First-principles data

According to PET-MAD-S 1.6 (machine-learned potential), ordered AgSn0.5Ge0.5SiP3 (P1, triclinic) (P1 chemical order, 43% hetero-pairs) has a relative energy vs. the P1 ordering with 71% heteroatomic pairs of -2.436 meV/atom.